Sr3AlO4F in I4/mcm, no. 140 by DFT (PBEsol) → effective mass of electrons 0.39 m_0
ScIn3S6 in R-3, no. 148 by r2SCAN meta-GGA → effective mass of electrons 0.19 m_0
C10F22 in P-1, no. 2 by rVV10 → effective mass of electrons 2.38 m_0
wolframite-type magnesium tungstate in P2/c, no. 13 by DFT (PBEsol) → effective mass of electrons 2.27 m_0
MgCd5ZnTe7 in R3m, -2% uniaxial strain along [11-20] by r2SCAN meta-GGA → effective mass of electrons 0.11 m_0
ZrTi2SeS5 in Cm, no. 8 by OFR2 (remark: doubtful) → effective mass of electrons 0.64 m_0
Pb4ZnS3Se2 in I4mm, no. 107, lattice fixed to that of Pb4CdS3Se2 by DFT (PBEsol) (remark: doubtful: the gap is so narrow that the bands may be inverted) → effective mass of electrons 0.22 m_0
CsSnSb in P6_3mc, no. 186 by DFT (PBEsol) → effective mass of electrons 0.56 m_0
WO3 in P-421m, -1.6% uniaxial strain along [001] by optB88-vdW (remark: doubtful) → effective mass of electrons 0.39 m_0; vs expt.: unstrained WO3 (P21/c): electron mass 0.9 m_e (298 K, approximate value)
C4H3Cl2NS in P2_1/c, no. 14 by TASK → effective mass of electrons 2.69 m_0
CuAlO2 in C2 by r2SCAN meta-GGA → effective mass of electrons 0.55 m_0
Mg2SnSi2O8 in C2/m, no. 12, lattice fixed to that of Mg2SnGe2O8 by DFT (PBEsol) → effective mass of electrons 0.35 m_0